Task: estimate the r2SCAN+rVV10 result for NaAlSi5 (Cmc21).
Answer: mass density 2.25 g/cc, ΔE vs. competing phases 60 meV per atom and cohesive energy per atom 4.14 eV atom⁻¹